Computed values

Within r2SCAN+rVV10, an unsupported 6-cation-layer (001) slab cleaved from ferroelectric o-HfO₂ (Pca21) (polar axis c, 1×2 cell, with 2 × (OH⁻ added on the positive face and H⁺ added on the negative face), doped with 1 Y for Hf and 1 interstitial H per 52 Å² cell, dopants in the middle layers) (remark: not checked against measurements; includes a rearrangement of a face) is found to have an incorporation energy of Y from bixbyite Y₂O₃ and H₂O, with monoclinic HfO₂ as by-product of -0.224 eV per Y.